DFT results

| Crystal | Symmetry | Theory | Result |
|---|---|---|---|
| Ba6SbS4 | Cmcm | r2SCAN+rVV10 | μ_0M_s 0.028 T; spin polarisation at the Fermi level 41 % |
| AlMo4S8 | F-43m | r²SCAN | μ_0M_s 0.050 T |
| potassium beryllium plutonium chloride KBe2PuCl8 | R-3 | r2SCAN+rVV10 | μ_0M_s 0.20 T |
| Sr3CrB3O9 | R-3 | r2SCAN+U | μ_0M_s 0.19 T |
| Rh5Cu intermetallic | Cm | r²SCAN | μ_0M_s 0.29 T; spin polarisation at the Fermi level 12 % |
| MgNiCo3O8 | R-3m | r2SCAN+U | μ_0M_s 0.086 T |
| Cu2InCrO4 | P-3m1 | r2SCAN+U | μ_0M_s 0.36 T |
| FeNi12Ge3 | P4/mmm | r²SCAN | μ_0M_s 0.43 T; spin polarisation at the Fermi level -54 % |
| thallium lanthanum nickel oxide TlLa2NiO6 | P21/c | r2SCAN+U | μ_0M_s 0.087 T |
| actinium neptunium titanium oxide AcNpTiO6 | P312 | r²SCAN | μ_0M_s 0.17 T |
| Sr10RhRu4O20 | I4/m | r²SCAN | μ_0M_s 0.22 T; spin polarisation at the Fermi level -71 % |
| K2Mn(SO4)2·4H2O | P-1 | r2SCAN+U | μ_0M_s 0.21 T |
| MnNi4Rh intermetallic | C2/m | r²SCAN | μ_0M_s 1.22 T; spin polarisation at the Fermi level -39 % |
| MoFe5 intermetallic | F-43m | r²SCAN | μ_0M_s 1.78 T; spin polarisation at the Fermi level -33 % |
| chromium arsenide Cr2As | P-62m | r²SCAN | μ_0M_s 0.21 T; spin polarisation at the Fermi level 43 % |
| silver copper fluoride Ag5CuF8 | I-4 | r²SCAN | μ_0M_s 0.13 T |